Calculated properties

## ZB AsGa, Pt in an interstitial position
HSE06 results
distance from the Pt atom to its nearest neighbour, As (charge +2): 2.45 Å
distance from the Pt atom to its nearest neighbour, As (charge +1): 2.47 Å
distance from the Pt atom to its nearest neighbour, Ga (charge 0): 2.40 Å